{"compound": "CsTlZrF₈", "space_group": "C2/c", "method": "DFT-HSE06", "calculated minimum direct energy gap [eV]": 4.75, "calculated band gap including spin-orbit coupling [eV]": 4.76, "mass density [g/cm³]": 6.06, "energy relative to competing phases [meV atom⁻¹]": 39}
{"compound": "Li₂TlCa₄InO₈", "space_group": "P4mm", "method": "DFT-HSE06", "calculated minimum direct energy gap [eV]": 1.50, "calculated band gap including spin-orbit coupling [eV]": 1.48}